Simulation summary

Formula & Space group & Theory & Shear modulus (Hill average) [GPa] & Young's modulus (Hill average) [GPa] & Elastic constant C11 [GPa] & Elastic constant C12 [GPa] & Elastic constant C44 [GPa] & Poisson's ratio (Hill average) \\
\hline
cubic TlHgCl$_{3}$ & Pm-3m & PET-MAD-S 1.6 (machine-learned potential) & 11.96 & 32.31 & 60.21 & 23.89 & 8.99 & 0.350 \\